DFT results

r2SCAN gives Ti6C3N2H (C2/m) an E_form of -1.32 eV atom⁻¹. r2SCAN+rVV10 gives BiSSbTe2 (R3m, No. 160) a net magnetic moment μ of 0.00 μ_B/atom.